Computed values

compound  symmetry  method  magnetic moment per atom [μ_B/atom]
Bi6Hf9Te16  No. 143  r²SCAN+rVV10  0.00
NiZr2N2Se2  No. 166  r2SCAN meta-GGA  0.00
CsPaO3  No. 221  r²SCAN+rVV10  0.00
V5B2HSe  No. 140  r2SCAN meta-GGA  0.00
TaZnCN  No. 156  r2SCAN meta-GGA  0.00
TiSi2N4  P-3m1  r2SCAN meta-GGA  0.00
Cs2Cu3InTe4  C2/c  r²SCAN+rVV10  0.00
Si3O3N2  No. 46  r2SCAN meta-GGA  0.00